Calculated properties

monoclinic hafnia, Al_Hf–Nb_Hf pair by r2SCAN meta-GGA => lowest energy found relative to the nearest pair (charge 0, 4.54 Å apart) 0.24 eV